DFT results

We ran r2SCAN, static, by perturbation theory on SnBaLi2S4 in I-42m, #121 and found that its static powder SHG coefficient is 6.93 pm/V and its largest zero-frequency second-harmonic coefficient d for co-polarized fields is 9.47 pm/V.